DFT results

crednerite (CuMnO2), Cu 2p3/2 core level by r²SCAN+U → core-level binding energy referenced to the VBM 935.26 eV
tetragonal SrSnO3 in I4/mcm, O 1s core level, reference: IrO2, in space group 136 by r2SCAN meta-GGA → core-level binding energy referenced to the VBM 527.94 eV, core-level shift (CLS) -2.06 eV, initial-state contribution to the core-level shift -3.75 eV, screening contribution to the core-level shift 1.68 eV